Relaxed structures from a DFT study of a neutral Te atom on Si's site in clean Si(001)-2×1, calculated in a cell of four dimers

They can include metastable forms and reference structures, such as a clean host or a free molecule. Learned potentials proposed many of the starting structures, and made any amorphous part.

A slab (H16Si111Te), relaxed in r2SCAN+rVV10 with the first 32 atoms held:
128
Lattice="10.8716 0 0 0 10.8716 0 0 0 32.5" pbc="T T F"
H 3.276 0.558 6
H 8.711 0.558 6
H 4.878 2.16 6
H 10.314 2.16 6
H 0.558 3.276 6
H 5.994 3.276 6
H 2.16 4.878 6
H 7.596 4.878 6
H 3.276 5.994 6
H 8.711 5.994 6
H 4.878 7.596 6
H 10.314 7.596 6
H 0.558 8.711 6
H 5.994 8.711 6
H 2.16 10.314 6
H 7.596 10.314 6
Si 4.077 1.359 6.968
Si 9.513 1.359 6.968
Si 1.359 4.077 6.968
Si 6.795 4.077 6.968
Si 4.077 6.795 6.968
Si 9.513 6.795 6.968
Si 1.359 9.513 6.968
Si 6.795 9.513 6.968
Si 0 0 8.327
Si 5.436 0 8.327
Si 2.718 2.718 8.327
Si 8.154 2.718 8.327
Si 0 5.436 8.327
Si 5.436 5.436 8.327
Si 2.718 8.154 8.327
Si 8.154 8.154 8.327
Si 1.359 1.359 9.68
Si 6.795 1.359 9.687
Si 4.077 4.077 9.687
Si 9.513 4.077 9.68
Si 1.359 6.795 9.687
Si 6.795 6.795 9.68
Si 4.077 9.513 9.68
Si 9.513 9.513 9.687
Si 2.717 -0.001 11.035
Si 8.154 0 11.048
Si 0 2.718 11.035
Si 5.436 2.718 11.047
Si 2.718 5.436 11.048
Si 8.154 5.437 11.035
Si 0 8.154 11.048
Si 5.436 8.154 11.035
Si 4.071 1.354 12.398
Si 9.518 1.364 12.4
Si 1.353 4.072 12.4
Si 6.8 4.082 12.398
Si 4.082 6.8 12.4
Si 9.508 6.79 12.4
Si 1.364 9.517 12.4
Si 6.789 9.507 12.4
Si 0.008 0.008 13.759
Si 2.71 2.709 13.757
Si 8.162 2.727 13.757
Si 5.445 5.444 13.757
Si 10.863 5.428 13.759
Si 8.147 8.148 13.759
Si 2.724 8.16 13.759
Si 5.426 10.864 13.757
Si 1.36 1.359 15.141
Si 6.795 1.358 15.089
Si 4.076 4.078 15.089
Si 9.511 4.077 15.141
Si 1.357 6.794 15.095
Si 6.798 6.794 15.139
Si 4.074 9.514 15.139
Si 9.514 9.513 15.095
Si 8.154 0.005 16.44
Si 5.436 2.718 16.435
Si 2.717 5.431 16.44
Si 0 8.154 16.445
Si 0 2.718 16.509
Si 8.159 5.441 16.512
Si 5.436 8.154 16.501
Si 2.712 10.866 16.512
Si 9.498 1.326 17.836
Si 4.102 1.385 17.824
Si 1.374 4.11 17.836
Si 6.769 4.051 17.824
Si 4.044 6.776 17.823
Si 9.542 6.822 17.843
Si 1.329 9.485 17.843
Si 6.828 9.532 17.823
Si 5.446 0.008 19.175
Si 2.723 2.722 19.179
Si 8.149 2.714 19.179
Si 5.425 5.428 19.175
Si 0.04 5.48 19.211
Si 2.678 8.109 19.194
Si 8.193 8.198 19.194
Si 10.831 10.828 19.211
Si 6.917 1.242 20.55
Si 1.34 1.353 20.476
Si 9.531 4.083 20.477
Si 3.954 4.194 20.55
Si 6.797 6.819 20.454
Si 4.075 9.488 20.454
Si 1.359 6.809 20.676
Si 9.512 9.498 20.677
Si 0 2.718 21.805
Si 8.2 5.503 21.752
Si 5.436 8.154 21.782
Si 2.671 10.804 21.75
Si 2.707 5.462 22.108
Si 0 8.153 22.085
Si 8.165 10.845 22.107
Te 5.436 2.717 22.174
Si 9.639 1.387 23.321
Si 1.232 4.049 23.323
Si 9.527 6.66 23.323
Si 4.242 6.823 23.307
Si 6.63 9.482 23.308
Si 1.347 9.647 23.322
Si 3.91 0.922 23.458
Si 6.962 4.513 23.459
Si 1.96 1.99 24.104
Si 8.91 3.444 24.104
Si 7.496 7.479 24.101
Si 3.379 8.827 24.099
Si 0.39 0.419 24.766
Si 10.482 5.015 24.769
Si 5.849 6 24.894
Si 5.024 10.308 24.894

A slab (H16Si111Te), relaxed in r2SCAN+rVV10 with the first 32 atoms held:
128
Lattice="10.8716 0 0 0 10.8716 0 0 0 32.5" pbc="T T F"
H 3.276 0.558 6
H 8.711 0.558 6
H 4.878 2.16 6
H 10.314 2.16 6
H 0.558 3.276 6
H 5.994 3.276 6
H 2.16 4.878 6
H 7.596 4.878 6
H 3.276 5.994 6
H 8.711 5.994 6
H 4.878 7.596 6
H 10.314 7.596 6
H 0.558 8.711 6
H 5.994 8.711 6
H 2.16 10.314 6
H 7.596 10.314 6
Si 4.077 1.359 6.968
Si 9.513 1.359 6.968
Si 1.359 4.077 6.968
Si 6.795 4.077 6.968
Si 4.077 6.795 6.968
Si 9.513 6.795 6.968
Si 1.359 9.513 6.968
Si 6.795 9.513 6.968
Si 0 0 8.327
Si 5.436 0 8.327
Si 2.718 2.718 8.327
Si 8.154 2.718 8.327
Si 0 5.436 8.327
Si 5.436 5.436 8.327
Si 2.718 8.154 8.327
Si 8.154 8.154 8.327
Si 1.359 1.359 9.68
Si 6.795 1.359 9.687
Si 4.077 4.077 9.687
Si 9.513 4.077 9.68
Si 1.359 6.795 9.687
Si 6.795 6.795 9.68
Si 4.077 9.513 9.68
Si 9.513 9.513 9.687
Si 2.718 -0.001 11.035
Si 8.154 0 11.048
Si 0 2.718 11.035
Si 5.436 2.718 11.047
Si 2.718 5.436 11.048
Si 8.154 5.436 11.035
Si 0 8.154 11.048
Si 5.436 8.154 11.035
Si 4.071 1.354 12.398
Si 9.519 1.364 12.4
Si 1.353 4.072 12.4
Si 6.8 4.082 12.398
Si 4.082 6.801 12.4
Si 9.508 6.79 12.4
Si 1.364 9.518 12.4
Si 6.789 9.507 12.4
Si 0.008 0.008 13.759
Si 2.71 2.709 13.757
Si 8.162 2.727 13.757
Si 5.445 5.444 13.757
Si 10.863 5.428 13.759
Si 8.146 8.147 13.759
Si 2.725 8.161 13.759
Si 5.426 10.864 13.757
Si 1.36 1.359 15.142
Si 6.796 1.359 15.089
Si 4.076 4.077 15.089
Si 9.511 4.077 15.142
Si 1.358 6.795 15.094
Si 6.797 6.793 15.14
Si 4.074 9.515 15.14
Si 9.514 9.513 15.094
Si 8.154 0.004 16.44
Si 5.436 2.718 16.435
Si 2.717 5.432 16.44
Si 0 8.154 16.443
Si 0 2.718 16.509
Si 8.16 5.441 16.513
Si 5.436 8.154 16.502
Si 2.712 10.867 16.513
Si 9.498 1.324 17.836
Si 4.103 1.386 17.826
Si 6.769 4.05 17.826
Si 1.373 4.112 17.836
Si 4.043 6.776 17.825
Si 9.543 6.823 17.842
Si 1.328 9.484 17.842
Si 6.828 9.531 17.825
Si 5.444 0.005 19.176
Si 2.724 2.727 19.179
Si 8.148 2.709 19.18
Si 5.427 5.431 19.176
Si 0.039 5.481 19.213
Si 2.674 8.11 19.194
Si 8.197 8.198 19.195
Si 10.832 10.827 19.213
Si 1.344 1.355 20.474
Si 9.527 4.082 20.475
Si 6.8 6.822 20.455
Si 4.071 9.485 20.456
Si 6.915 1.237 20.555
Si 3.956 4.199 20.555
Si 1.357 6.81 20.681
Si 9.514 9.498 20.681
Si 0 2.719 21.802
Si 8.204 5.504 21.756
Si 5.436 8.153 21.781
Si 2.667 10.804 21.754
Si 2.712 5.472 22.115
Si 0 8.154 22.097
Si 8.159 10.836 22.115
Te 5.436 2.718 22.172
Si 9.641 1.385 23.319
Si 1.231 4.052 23.319
Si 9.508 6.667 23.332
Si 4.247 6.838 23.316
Si 6.626 9.467 23.315
Si 1.364 9.64 23.33
Si 3.915 0.915 23.471
Si 6.955 4.521 23.473
Si 1.962 1.992 24.099
Si 8.911 3.446 24.098
Si 7.509 7.499 24.195
Si 3.364 8.808 24.19
Si 0.395 0.421 24.758
Si 10.479 5.016 24.761
Si 5.832 5.991 24.915
Si 5.039 10.316 24.911

A slab (H16Si111Te), relaxed in r2SCAN+rVV10 with the first 32 atoms held:
128
Lattice="10.8716 0 0 0 10.8716 0 0 0 32.5" pbc="T T F"
H 3.276 0.558 6
H 8.711 0.558 6
H 4.878 2.16 6
H 10.314 2.16 6
H 0.558 3.276 6
H 5.994 3.276 6
H 2.16 4.878 6
H 7.596 4.878 6
H 3.276 5.994 6
H 8.711 5.994 6
H 4.878 7.596 6
H 10.314 7.596 6
H 0.558 8.711 6
H 5.994 8.711 6
H 2.16 10.314 6
H 7.596 10.314 6
Si 4.077 1.359 6.968
Si 9.513 1.359 6.968
Si 1.359 4.077 6.968
Si 6.795 4.077 6.968
Si 4.077 6.795 6.968
Si 9.513 6.795 6.968
Si 1.359 9.513 6.968
Si 6.795 9.513 6.968
Si 0 0 8.327
Si 5.436 0 8.327
Si 2.718 2.718 8.327
Si 8.154 2.718 8.327
Si 0 5.436 8.327
Si 5.436 5.436 8.327
Si 2.718 8.154 8.327
Si 8.154 8.154 8.327
Si 1.359 1.359 9.68
Si 6.795 1.359 9.687
Si 4.077 4.077 9.687
Si 9.513 4.077 9.68
Si 1.359 6.795 9.687
Si 6.795 6.795 9.68
Si 4.077 9.513 9.68
Si 9.513 9.513 9.687
Si 2.717 0 11.035
Si 8.154 0 11.048
Si 0 2.718 11.035
Si 5.436 2.718 11.047
Si 2.718 5.436 11.048
Si 8.155 5.436 11.035
Si 0 8.154 11.048
Si 5.436 8.154 11.035
Si 4.072 1.353 12.398
Si 9.518 1.364 12.4
Si 1.353 4.071 12.4
Si 6.8 4.082 12.398
Si 4.082 6.801 12.4
Si 9.508 6.79 12.401
Si 1.364 9.518 12.4
Si 6.79 9.507 12.4
Si 0.006 0.007 13.759
Si 2.71 2.708 13.757
Si 8.162 2.727 13.757
Si 5.445 5.444 13.757
Si 10.866 5.429 13.759
Si 8.146 8.145 13.759
Si 2.726 8.162 13.759
Si 5.427 10.864 13.757
Si 1.36 1.356 15.139
Si 6.796 1.358 15.09
Si 4.077 4.077 15.089
Si 9.511 4.08 15.139
Si 1.36 6.796 15.095
Si 6.795 6.794 15.142
Si 4.077 9.514 15.141
Si 9.513 9.511 15.095
Si 8.15 -0.001 16.441
Si 5.436 2.718 16.435
Si 2.724 5.436 16.44
Si 0 8.154 16.445
Si -0.001 2.718 16.501
Si 8.16 5.442 16.513
Si 5.436 8.154 16.509
Si 2.713 10.866 16.512
Si 9.494 1.326 17.825
Si 4.104 1.384 17.824
Si 1.378 4.109 17.822
Si 6.769 4.052 17.825
Si 4.045 6.779 17.836
Si 9.541 6.825 17.844
Si 1.331 9.484 17.844
Si 6.829 9.527 17.837
Si 5.441 0.005 19.18
Si 2.724 2.727 19.173
Si 8.145 2.709 19.177
Si 5.432 5.431 19.18
Si 0.046 5.476 19.194
Si 2.675 8.112 19.21
Si 8.198 8.194 19.213
Si 10.828 10.832 19.196
Si 1.336 1.355 20.456
Si 9.539 4.08 20.454
Si 3.958 4.198 20.548
Si 6.802 6.812 20.479
Si 4.074 9.492 20.474
Si 6.91 1.24 20.554
Si 1.346 6.794 20.677
Si 9.527 9.514 20.679
Si 2.656 10.823 21.749
Si 0.003 2.72 21.781
Si 8.229 5.487 21.753
Si 5.438 8.155 21.806
Si 2.694 5.448 22.107
Si 0.003 8.155 22.086
Si 8.182 10.864 22.11
Te 5.436 2.724 22.173
Si 9.545 1.528 23.312
Si 1.33 3.916 23.306
Si 9.385 6.808 23.325
Si 4.108 6.924 23.323
Si 6.772 9.385 23.321
Si 1.5 9.498 23.324
Si 3.652 1.185 23.453
Si 7.245 4.246 23.464
Si 0.681 0.662 24.086
Si 10.206 4.783 24.117
Si 6.169 6.196 24.098
Si 4.714 10.108 24.104
Si 7.738 7.766 24.767
Si 3.14 8.54 24.776
Si 2.162 2.303 24.881
Si 8.725 3.134 24.905

A slab (H16Si111Te), relaxed in r2SCAN+rVV10 with the first 32 atoms held:
128
Lattice="10.8716 0 0 0 10.8716 0 0 0 32.5" pbc="T T F"
H 3.276 0.558 6
H 8.711 0.558 6
H 4.878 2.16 6
H 10.314 2.16 6
H 0.558 3.276 6
H 5.994 3.276 6
H 2.16 4.878 6
H 7.596 4.878 6
H 3.276 5.994 6
H 8.711 5.994 6
H 4.878 7.596 6
H 10.314 7.596 6
H 0.558 8.711 6
H 5.994 8.711 6
H 2.16 10.314 6
H 7.596 10.314 6
Si 4.077 1.359 6.968
Si 9.513 1.359 6.968
Si 1.359 4.077 6.968
Si 6.795 4.077 6.968
Si 4.077 6.795 6.968
Si 9.513 6.795 6.968
Si 1.359 9.513 6.968
Si 6.795 9.513 6.968
Si 0 0 8.327
Si 5.436 0 8.327
Si 2.718 2.718 8.327
Si 8.154 2.718 8.327
Si 0 5.436 8.327
Si 5.436 5.436 8.327
Si 2.718 8.154 8.327
Si 8.154 8.154 8.327
Si 1.359 1.359 9.68
Si 6.795 1.359 9.687
Si 4.076 4.077 9.687
Si 9.513 4.077 9.68
Si 1.359 6.795 9.687
Si 6.795 6.795 9.68
Si 4.077 9.513 9.68
Si 9.513 9.513 9.687
Si 2.717 0 11.035
Si 8.154 0 11.048
Si 0 2.718 11.035
Si 5.436 2.718 11.047
Si 2.718 5.436 11.048
Si 8.154 5.436 11.035
Si 0 8.154 11.048
Si 5.436 8.154 11.035
Si 4.071 1.354 12.398
Si 9.518 1.365 12.4
Si 1.353 4.071 12.4
Si 6.8 4.082 12.398
Si 4.082 6.801 12.4
Si 9.508 6.79 12.4
Si 1.364 9.518 12.4
Si 6.79 9.507 12.4
Si 0.007 0.007 13.759
Si 2.71 2.709 13.757
Si 8.162 2.727 13.757
Si 5.445 5.444 13.757
Si 10.864 5.429 13.759
Si 8.146 8.146 13.759
Si 2.726 8.162 13.759
Si 5.426 10.864 13.757
Si 1.361 1.357 15.14
Si 6.795 1.358 15.089
Si 4.076 4.078 15.089
Si 9.511 4.079 15.14
Si 1.359 6.796 15.094
Si 6.795 6.794 15.142
Si 4.077 9.514 15.142
Si 9.513 9.512 15.094
Si 8.15 0 16.44
Si 5.436 2.718 16.435
Si 2.722 5.436 16.44
Si 0 8.154 16.443
Si 0 2.718 16.502
Si 8.159 5.442 16.513
Si 5.436 8.154 16.509
Si 2.713 10.866 16.513
Si 9.494 1.325 17.825
Si 4.104 1.385 17.826
Si 1.377 4.11 17.825
Si 6.767 4.051 17.826
Si 4.041 6.78 17.836
Si 9.541 6.826 17.842
Si 1.33 9.482 17.842
Si 6.83 9.527 17.836
Si 5.445 0.006 19.179
Si 2.722 2.726 19.176
Si 8.148 2.71 19.176
Si 5.426 5.43 19.179
Si 0.044 5.479 19.194
Si 2.673 8.114 19.212
Si 8.198 8.192 19.213
Si 10.827 10.828 19.195
Si 1.331 1.354 20.457
Si 9.54 4.082 20.455
Si 6.799 6.809 20.475
Si 4.072 9.497 20.474
Si 6.916 1.238 20.555
Si 3.954 4.198 20.554
Si 1.344 6.796 20.681
Si 9.527 9.511 20.681
Si 0 2.719 21.782
Si 8.222 5.487 21.755
Si 5.436 8.154 21.802
Si 2.651 10.821 21.756
Si 2.682 5.442 22.115
Si 0 8.153 22.097
Si 8.19 10.866 22.115
Te 5.437 2.719 22.172
Si 9.555 1.53 23.316
Si 1.313 3.91 23.316
Si 9.386 6.787 23.331
Si 4.103 6.923 23.32
Si 6.771 9.384 23.318
Si 1.488 9.516 23.331
Si 3.636 1.197 23.471
Si 7.241 4.238 23.474
Si 6.164 6.192 24.1
Si 4.71 10.114 24.1
Si 0.657 0.647 24.183
Si 10.221 4.793 24.206
Si 7.735 7.759 24.758
Si 3.139 8.548 24.761
Si 2.163 2.321 24.909
Si 8.708 3.113 24.919

A slab (H16Si111Te), relaxed in r2SCAN+rVV10 with the first 32 atoms held:
128
Lattice="10.8716 0 0 0 10.8716 0 0 0 32.5" pbc="T T F"
H 3.276 0.558 6
H 8.711 0.558 6
H 4.878 2.16 6
H 10.314 2.16 6
H 0.558 3.276 6
H 5.994 3.276 6
H 2.16 4.878 6
H 7.596 4.878 6
H 3.276 5.994 6
H 8.711 5.994 6
H 4.878 7.596 6
H 10.314 7.596 6
H 0.558 8.711 6
H 5.994 8.711 6
H 2.16 10.314 6
H 7.596 10.314 6
Si 4.077 1.359 6.968
Si 9.513 1.359 6.968
Si 1.359 4.077 6.968
Si 6.795 4.077 6.968
Si 4.077 6.795 6.968
Si 9.513 6.795 6.968
Si 1.359 9.513 6.968
Si 6.795 9.513 6.968
Si 0 0 8.327
Si 5.436 0 8.327
Si 2.718 2.718 8.327
Si 8.154 2.718 8.327
Si 0 5.436 8.327
Si 5.436 5.436 8.327
Si 2.718 8.154 8.327
Si 8.154 8.154 8.327
Si 1.359 1.359 9.68
Si 6.795 1.359 9.688
Si 4.077 4.077 9.688
Si 9.514 4.076 9.679
Si 1.359 6.795 9.688
Si 6.794 6.796 9.679
Si 4.077 9.512 9.68
Si 9.512 9.513 9.688
Si 2.718 0 11.033
Si 8.154 0 11.05
Si 0 2.717 11.036
Si 5.436 2.718 11.049
Si 2.718 5.436 11.05
Si 8.154 5.436 11.029
Si 0 8.153 11.049
Si 5.435 8.154 11.036
Si 4.07 1.352 12.398
Si 9.519 1.364 12.402
Si 1.354 4.07 12.402
Si 6.803 4.086 12.396
Si 4.082 6.801 12.402
Si 9.505 6.786 12.396
Si 1.365 9.519 12.398
Si 6.788 9.508 12.402
Si 0.012 0.008 13.76
Si 2.711 2.707 13.76
Si 8.162 2.73 13.756
Si 5.448 5.446 13.757
Si 10.859 5.426 13.757
Si 8.145 8.142 13.756
Si 2.725 8.164 13.76
Si 5.424 10.863 13.76
Si 1.363 1.357 15.148
Si 6.791 1.367 15.085
Si 4.084 4.075 15.087
Si 9.514 4.073 15.146
Si 1.352 6.796 15.087
Si 6.793 6.798 15.146
Si 4.073 9.515 15.148
Si 9.516 9.505 15.085
Si 8.154 0 16.414
Si 5.433 2.716 16.446
Si 2.718 5.436 16.421
Si 0.003 8.155 16.446
Si 2.718 0 16.525
Si 0.003 2.715 16.517
Si 8.154 5.436 16.51
Si 5.433 8.157 16.517
Si 9.492 1.304 17.821
Si 4.104 1.387 17.85
Si 1.408 4.099 17.827
Si 6.77 4.053 17.835
Si 4.028 6.772 17.827
Si 9.537 6.818 17.835
Si 1.331 9.485 17.85
Si 6.816 9.567 17.821
Si 5.48 0.049 19.215
Si 8.1 2.637 19.165
Si 2.755 2.752 19.213
Si 5.352 5.373 19.18
Si 0.084 5.498 19.18
Si 2.681 8.12 19.212
Si 8.207 8.235 19.165
Si 10.827 10.823 19.215
Si 9.672 3.914 20.309
Si 6.636 6.958 20.309
Si 1.359 1.347 20.46
Si 4.077 9.524 20.459
Si 6.808 1.365 20.697
Si 4.061 4.071 20.7
Si 1.375 6.801 20.7
Si 9.5 9.507 20.697
Te 8.153 5.435 21.705
Si 2.718 0 21.779
Si 0.034 2.67 21.842
Si 5.402 8.201 21.842
Si 8.154 0 22.098
Si 5.429 2.711 22.092
Si 2.718 5.436 22.103
Si 0.007 8.161 22.092
Si 4.062 1.199 23.31
Si 9.641 1.373 23.336
Si 1.219 4.069 23.34
Si 4.217 6.803 23.339
Si 6.666 9.5 23.335
Si 1.374 9.672 23.311
Si 6.739 4.136 23.512
Si 9.569 6.734 23.511
Si 2.029 2.021 24.052
Si 3.407 8.851 24.052
Si 8.816 3.355 24.204
Si 7.49 7.515 24.2
Si 0.457 0.457 24.746
Si 4.979 10.415 24.746
Si 10.424 4.949 24.8
Si 5.882 5.922 24.799

A slab (H16Si111Te), relaxed in r2SCAN+rVV10 with the first 32 atoms held:
128
Lattice="10.8716 0 0 0 10.8716 0 0 0 32.5" pbc="T T F"
H 3.276 0.558 6
H 8.711 0.558 6
H 4.878 2.16 6
H 10.314 2.16 6
H 0.558 3.276 6
H 5.994 3.276 6
H 2.16 4.878 6
H 7.596 4.878 6
H 3.276 5.994 6
H 8.711 5.994 6
H 4.878 7.596 6
H 10.314 7.596 6
H 0.558 8.711 6
H 5.994 8.711 6
H 2.16 10.314 6
H 7.596 10.314 6
Si 4.077 1.359 6.968
Si 9.513 1.359 6.968
Si 1.359 4.077 6.968
Si 6.795 4.077 6.968
Si 4.077 6.795 6.968
Si 9.513 6.795 6.968
Si 1.359 9.513 6.968
Si 6.795 9.513 6.968
Si 0 0 8.327
Si 5.436 0 8.327
Si 2.718 2.718 8.327
Si 8.154 2.718 8.327
Si 0 5.436 8.327
Si 5.436 5.436 8.327
Si 2.718 8.154 8.327
Si 8.154 8.154 8.327
Si 1.359 1.359 9.679
Si 6.795 1.359 9.688
Si 4.077 4.077 9.688
Si 9.514 4.076 9.679
Si 1.359 6.795 9.688
Si 6.794 6.796 9.679
Si 4.077 9.512 9.679
Si 9.512 9.513 9.688
Si 2.718 0 11.032
Si 0 2.718 11.035
Si 5.436 2.718 11.049
Si 2.718 5.436 11.05
Si 8.154 5.436 11.03
Si 0 8.154 11.049
Si 5.435 8.154 11.035
Si 8.154 0 11.05
Si 4.07 1.352 12.399
Si 9.52 1.365 12.402
Si 1.354 4.07 12.401
Si 6.803 4.086 12.397
Si 4.082 6.802 12.401
Si 9.505 6.786 12.397
Si 1.366 9.52 12.399
Si 6.788 9.507 12.402
Si 0.014 0.011 13.759
Si 2.711 2.708 13.76
Si 8.162 2.729 13.757
Si 5.449 5.447 13.757
Si 10.858 5.424 13.757
Si 8.146 8.142 13.757
Si 2.725 8.164 13.76
Si 5.422 10.861 13.759
Si 1.364 1.358 15.15
Si 6.79 1.363 15.084
Si 4.085 4.076 15.085
Si 9.514 4.073 15.147
Si 1.351 6.796 15.085
Si 6.794 6.799 15.147
Si 4.072 9.513 15.15
Si 9.518 9.508 15.084
Si 8.154 0 16.415
Si 5.432 2.713 16.442
Si 2.718 5.436 16.418
Si 0.004 8.158 16.442
Si 2.718 0 16.528
Si 0.003 2.715 16.52
Si 8.154 5.436 16.512
Si 5.433 8.157 16.52
Si 9.491 1.303 17.824
Si 6.769 4.047 17.832
Si 1.41 4.101 17.827
Si 4.026 6.771 17.827
Si 9.538 6.824 17.832
Si 6.817 9.568 17.824
Si 4.106 1.387 17.852
Si 1.33 9.484 17.852
Si 5.488 0.055 19.217
Si 8.101 2.638 19.171
Si 2.753 2.749 19.214
Si 5.346 5.36 19.173
Si 0.09 5.512 19.173
Si 2.682 8.122 19.214
Si 8.206 8.233 19.171
Si 10.82 10.816 19.217
Si 9.668 3.94 20.296
Si 6.639 6.931 20.295
Si 1.348 1.348 20.453
Si 4.087 9.524 20.454
Si 6.813 1.364 20.71
Si 4.061 4.064 20.704
Si 1.375 6.807 20.704
Si 9.495 9.507 20.71
Te 8.154 5.436 21.719
Si 2.718 0.001 21.775
Si 0.022 2.681 21.834
Si 5.414 8.191 21.834
Si 8.154 0 22.127
Si 5.442 2.72 22.11
Si 2.718 5.436 22.104
Si 10.866 8.151 22.11
Si 4.063 1.202 23.315
Si 9.621 1.424 23.348
Si 1.196 4.092 23.346
Si 4.24 6.78 23.346
Si 6.687 9.447 23.348
Si 1.373 9.67 23.315
Si 6.747 4.145 23.542
Si 9.561 6.727 23.544
Si 2.018 2.036 24.053
Si 3.417 8.835 24.054
Si 8.76 3.33 24.416
Si 7.548 7.541 24.417
Si 0.45 0.473 24.716
Si 4.986 10.399 24.714
Si 10.442 4.98 24.845
Si 5.865 5.89 24.845

A slab (H16Si111Te), relaxed in r2SCAN+rVV10 with the first 32 atoms held:
128
Lattice="10.8716 0 0 0 10.8716 0 0 0 32.5" pbc="T T F"
H 3.276 0.558 6
H 8.711 0.558 6
H 4.878 2.16 6
H 10.314 2.16 6
H 0.558 3.276 6
H 5.994 3.276 6
H 2.16 4.878 6
H 7.596 4.878 6
H 3.276 5.994 6
H 8.711 5.994 6
H 4.878 7.596 6
H 10.314 7.596 6
H 0.558 8.711 6
H 5.994 8.711 6
H 2.16 10.314 6
H 7.596 10.314 6
Si 4.077 1.359 6.968
Si 9.513 1.359 6.968
Si 1.359 4.077 6.968
Si 6.795 4.077 6.968
Si 4.077 6.795 6.968
Si 9.513 6.795 6.968
Si 1.359 9.513 6.968
Si 6.795 9.513 6.968
Si 0 0 8.327
Si 5.436 0 8.327
Si 2.718 2.718 8.327
Si 8.154 2.718 8.327
Si 0 5.436 8.327
Si 5.436 5.436 8.327
Si 2.718 8.154 8.327
Si 8.154 8.154 8.327
Si 1.359 1.359 9.68
Si 6.795 1.359 9.688
Si 4.077 4.077 9.688
Si 9.514 4.076 9.679
Si 1.359 6.795 9.688
Si 6.794 6.796 9.679
Si 4.077 9.512 9.68
Si 9.512 9.513 9.688
Si 2.718 0 11.033
Si 8.154 0 11.05
Si 0.001 2.718 11.036
Si 5.436 2.718 11.049
Si 2.718 5.436 11.05
Si 8.154 5.436 11.029
Si 0 8.154 11.049
Si 5.435 8.154 11.036
Si 4.07 1.353 12.398
Si 9.519 1.364 12.402
Si 1.354 4.071 12.402
Si 6.804 4.085 12.396
Si 4.082 6.801 12.402
Si 9.504 6.787 12.396
Si 1.366 9.519 12.398
Si 6.788 9.508 12.402
Si 0.011 0.007 13.76
Si 2.709 2.706 13.76
Si 8.164 2.73 13.757
Si 5.448 5.444 13.756
Si 10.859 5.428 13.756
Si 8.143 8.141 13.757
Si 2.726 8.166 13.76
Si 5.425 10.865 13.76
Si 1.361 1.355 15.147
Si 6.793 1.366 15.087
Si 4.085 4.073 15.085
Si 9.516 4.075 15.145
Si 1.351 6.799 15.085
Si 6.791 6.796 15.146
Si 4.075 9.517 15.147
Si 9.514 9.505 15.087
Si 8.153 -0.001 16.42
Si 5.434 2.715 16.446
Si 2.718 5.436 16.413
Si 0.002 8.157 16.446
Si 2.718 0 16.525
Si 0.003 2.715 16.516
Si 8.154 5.436 16.51
Si 5.433 8.157 16.517
Si 9.49 1.31 17.826
Si 4.104 1.387 17.85
Si 1.414 4.098 17.819
Si 6.77 4.053 17.835
Si 4.022 6.774 17.82
Si 9.537 6.819 17.834
Si 6.816 9.562 17.827
Si 1.332 9.485 17.85
Si 5.467 0.036 19.213
Si 8.089 2.633 19.178
Si 2.766 2.763 19.215
Si 5.354 5.383 19.166
Si 0.083 5.49 19.164
Si 2.67 8.11 19.215
Si 8.217 8.237 19.179
Si 10.839 10.837 19.212
Si 9.676 3.917 20.303
Si 6.631 6.955 20.308
Si 1.371 1.359 20.461
Si 4.064 9.514 20.463
Si 6.785 1.344 20.699
Si 4.081 4.091 20.698
Si 1.355 6.781 20.697
Si 9.52 9.529 20.697
Te 8.144 5.425 21.702
Si 2.715 0 21.785
Si 0.042 2.683 21.841
Si 5.387 8.186 21.844
Si 5.424 2.711 22.095
Si 2.718 5.436 22.103
Si 0.007 8.158 22.09
Si 8.15 10.869 22.098
Si 3.917 1.343 23.317
Si 9.514 1.495 23.337
Si 1.344 3.945 23.339
Si 4.097 6.921 23.339
Si 6.79 9.369 23.34
Si 1.514 9.525 23.315
Si 6.839 4.027 23.517
Si 9.445 6.848 23.5
Si 0.687 0.683 24.056
Si 4.746 10.183 24.057
Si 10.208 4.75 24.17
Si 6.073 6.099 24.232
Si 2.252 2.254 24.748
Si 3.18 8.613 24.741
Si 8.619 3.152 24.8
Si 7.679 7.712 24.806
